Calculated properties

At the level of a mean-field microkinetic model on r2SCAN+rVV10//rev-vdW-DF2 (worse than guessing on published processes), thermal atomic layer deposition of CoSi₂ on Co/Si-terminated CoSi₂(110) using Co(Me-amd)2 followed by SiH₃N(CH₃)₂ (doses: 10 Pa for 2 s then 100 Pa for 10 s, with 5 s purges, Me-amd: N,N'-dimethylacetamidinate) (remark: this model missed its lab check; the model has no sink for the precursor's carbon, so any that stays limits growth; the precursor may be bound too weakly, as this method favours another spin; no growth of CoSi2, with solid C favoured; that may be false, as this functional puts deposition too far uphill) shows a net growth per cycle (GPC) of Co at 400 °C of 0.00 atoms/nm² and a net growth per cycle (GPC) of Si at 400 °C of 0.0089 atoms/nm². According to a mean-field microkinetic model on optB88-vdW//rev-vdW-DF2 (worse than guessing on published processes), Co deposition on an Co(0001) substrate by thermal ALD with sequential exposures to CoH(PF₃)₄ and then O₂ (doses: 10 Pa for 2 s then 100 Pa for 10 s, with 5 s purges) (remark: this model missed its lab check; unlimited, CVD-like growth from an endless supply of gas, with solid Co2P favoured; not yet steady) has a net growth per cycle (GPC) of Co at 200 °C of 52 atoms/nm². At the level of a mean-field microkinetic model on optB88-vdW//rev-vdW-DF2 (worse than guessing on published processes), thermal AB-cycle ALD of CoSi (A = CoH(PF₃)₄, B = SiH₂Cl₂) on Co/Si-terminated CoSi(100) (doses: 10 Pa for 2 s then 100 Pa for 10 s, with 5 s purges) (remark: this model missed its lab check; growth from the precursor alone may be false; some by-products' volatility is assumed; no growth of CoSi; that may be false, as this functional puts deposition too far uphill; not yet steady) shows a net growth per cycle (GPC) of Co at 300 °C of 0.0098 atoms/nm², a net growth per cycle (GPC) of Si at 300 °C of 0.020 atoms/nm², a net growth per cycle (GPC) of Co at 400 °C of 0.022 atoms/nm² and a net growth per cycle (GPC) of Si at 400 °C of 0.044 atoms/nm².